DFT results

compound & symmetry & case & functional & surface formation energy [J/m²] \\
\hline
orthorhombic Ir7Nb5 (101) surface & Pmm2, orthorhombic & - & r²SCAN & 2.57 \\
hexagonal Zr2Ge (11-20) surface & P-62m, hexagonal & - & r²SCAN & 1.96 \\
Ba4Nb2O9 & P63/m & (0001) surface & r²SCAN & 0.66 \\
tetragonal Th3Si2 (201) surface & P4/mbm, tetragonal & - & r²SCAN & 1.31 \\
hexagonal AlNb3C2 (10-12) surface & P63/mmc, hexagonal & - & r²SCAN & 2.41 \\
monoclinic Ga7YGd24O48 (111) surface & Cm, monoclinic & - & r²SCAN & 1.26 \\
monoclinic In3Rh7 (100) surface & P21/m, monoclinic & - & r²SCAN & 1.54 \\
Ta2GeC & P63/mmc & (0001) surface & r²SCAN & 2.27 \\
triclinic Bi15LaO24 (10-1) surface & P1, triclinic & - & r²SCAN & 0.22 \\
hexagonal Os3Hf3GeAs2 (20-21) surface & P-62m, hexagonal & - & r²SCAN & 1.68 \\
tsumoite (BiTe) & - & (0001)-oriented surface & r²SCAN+rVV10 & 0.15 \\
orthorhombic Ga3LaCaOS6 (131) surface & Cmm2, orthorhombic & - & r²SCAN & 0.67 \\
Th3Ge2 & P4/mbm & (201) surface & r²SCAN & 1.29 \\
Bi3InTe4 & R-3m & (0001) surface & r²SCAN+rVV10 & 0.17 \\
Fe2Ir & Cmcm & (021) surface & r²SCAN & 2.53 \\
rhombohedral RuBa4O6 (11-20) surface & R-3c, rhombohedral & - & r²SCAN & 0.67 \\
orthorhombic AlZn2O2N (010) surface & Imm2, orthorhombic & - & r²SCAN & 1.45 \\
orthorhombic LaBaTe4 (001) surface & Pmma, orthorhombic & - & r²SCAN & 0.28 \\
cubic Sn7Rh3 (110) surface & Im-3m, cubic & - & r²SCAN & 0.74 \\
triclinic Zr15FePb16O48 (11-1) surface & P1, triclinic & - & r²SCAN & 1.12 \\
beta-DyAl3 & R-3m & (02-27) surface & PBEsol & 1.41 \\
rhombohedral BiSnZnSb (10-11) surface & R3m, rhombohedral & - & r²SCAN+rVV10 & 0.55 \\
monoclinic BiLu15O16Se8 (130) surface & Cm, monoclinic & - & r²SCAN & 0.87 \\
Cu2ZnSiSe3S & Cm & (111) surface & r²SCAN & 0.48 \\